crystal  space group  system  theory  work function φ [eV]
NiIrGe2  P21/m  (11-1) surface, no spin  r2SCAN meta-GGA  4.9